DFT results

ordered Al$_{0.5}$Ga$_{0.5}$PO$_{4}$ [C2] by AM05 -> orientationally averaged electronic relative permittivity ε$_{r}$,∞ 2.370, zero-frequency electronic refractive index (directional average) 1.540
BaF$_{4}$Sn [Amm2] by DFT-PBEsol -> average electron effective mass 0.56 mₑ
MgO [Fm-3m] by DFT (LDA) -> polycrystalline Poisson's ratio ν (Hill average) 0.187, aggregate compressional wave velocity V$_{P}$ 9.784 km/s, polycrystalline transverse sound velocity 6.069 km/s, elastic Debye temperature θ$_{D}$ 957.5 K; vs measured: Poisson's ratio 0.182 (rock salt, 298 K, Hill average from single-crystal constants, ultrasonic pulse), longitudinal speed of sound 9.67 km/s (rock salt, 300 K, Hill average of single-crystal constants, ultrasonic pulse), transverse speed of sound 6.046 km/s (rock salt, 298 K, Hill average from single-crystal constants, ultrasonic pulse), Debye temperature 950 K (cubic, single crystal)
MgSr$_{5}$ [P$\bar{6}$2m] by mBEEF -> cell volume per atom 50.9 Å³ per atom
ordered Rb$_{1.5}$K$_{0.5}$Po [P$\bar{4}$m2] by PBEsol+SOC -> calculated band-gap energy 0.92 eV
ordered AlP$_{0.5}$Sb$_{0.5}$ [R3m], at 2 GPa by DFT (r2SCAN) -> calculated band-gap energy 0.56 eV
MoSSe$_{3}$V [P3m1] by r2SCAN+D3(BJ) (remark: without LO-TO splitting) -> highest optical phonon frequency at Γ 435 cm⁻¹
Co4AlIn2Ge [Pmmm] by optB88-vdW -> DOS near E$_{F}$ (about ±0.2 eV) 0.508 states/eV per atom, spin polarization near the Fermi level 32.59 %, maximum local spin moment 0.587 μB
ordered Ba$_{0.5}$Sr$_{0.5}$ZnO$_{2}$ [Pmn2$_{1}$] by hybrid DFT (HSE06) (remark: doubtful: it includes the strain energy of another functional's geometry) -> enthalpy of mixing ΔH$_{mix}$ from the Pnma end members SrZnO$_{2}$ and BaZnO$_{2}$ 12.28 meV atom⁻¹
GaAlP2 [P3m1], +3% uniaxial strain along [11-20] by DFT-PBEsol -> E$_{strain}$ 7.038 meV atom⁻¹, uniaxial stress (tension positive) 3.675 GPa
ZnAu [P-3m1], 3 + 3 superlattice by DFT-PBEsol -> ab-plane electron-phonon resistivity at 300 K 6.987 μΩ·cm, phonon-limited resistivity along the c axis at 300 K 10.82 μΩ·cm, dimensionless electron–phonon coupling λ$_{el}$-ph 0.445, electron mean free path at 300 K 12.87 nm; vs measured: ZnAu (Pm-3m): resistivity 7.9 μΩ cm (298 K)
ordered In$_{0.5}$Ga$_{0.5}$P [Cmmm] by DFT (LDA) -> cell volume per atom 23.5 Å³ per atom